Simulation summary

Compound  System  Method  Remark  log₁₀ of the net reaction rate per surface site (s⁻¹) at 150 °C, side reactions ignored  log₁₀ of the net reaction rate per surface site (s⁻¹) at 250 °C, side reactions ignored  log₁₀ of the net reaction rate per surface site (s⁻¹) at 350 °C, side reactions ignored  log₁₀ of the net reaction rate per surface site (s⁻¹) at 450 °C, side reactions ignored
methylated amorphous SiO₂ with 2.8 Si-CH₃/nm² and 1.4 OH/nm² (model of SiOCH)  reaction O-H* + AlMe2(OiPr) → O-AlMe(OiPr)* + CH4 (AlMe2(OiPr) = isopropoxodimethylaluminium), supercell area 1.45 nm², p_gas = 10 Pa  transition-state theory on r²SCAN+rVV10  this method missed its lab check on sticking probabilities; one patch of a glass that a learned potential made; the slab may have a lower form; with estimated vibrations  2.6  1.2  0.2  -0.4